compound & case & theory & mean relative phonon linewidth at room temperature (BTE, r2SCAN+U, one element's mass changed) [%] & relative coherence contribution to the lattice thermal conductivity at room temperature (BTE, r2SCAN+U, mass of one element modified) [%] & relative contribution of four-phonon processes to the scattering of heat-carrying modes at room temperature, from the r²SCAN+U Boltzmann transport equation with the atomic mass of one element modified [%] & mean free path Λ$_{50}$ at which the normalised cumulative κ$_{lat}$ reaches 0.5 (r²SCAN+U BTE, one element's mass modified, T = 300 K) [nm] \\
\hline
quadruple perovskite Cu$_{3}$Mn$_{4}$O$_{12}$Y & temperature: 300, mass of: Y, mass: 300.0 & Boltzmann equation in r²SCAN+U, with Y's mass set to 300 & 1.70 & 11.00 & 4.0 & 19.2 \\